Calculated properties

C40 Si2Ti, (11-20) surface, 6.2 Å thin film; HISS; calculated band gap: 0.0 eV; vs expt.: bulk Si2Ti (ε): band gap 0 eV (metallic, no gap)
AlFeGa in I4mm, no. 107; HSE12; calculated band gap: 1.4 eV
Cu2O in P4_32_12, no. 96, (101) surface, 3.5 Å thin film; PBEsol (remark: doubtful: the cells may differ in a second way, such as a distortion that only some of them made, so their differences needn't come from the stated change); calculated band gap: 0.0 eV; vs expt.: bulk Cu2O (cuprite, Pn-3m): band gap 2.06 eV
Pb8S2Te5Se in P2/m; HSE12; calculated band gap: 1.1 eV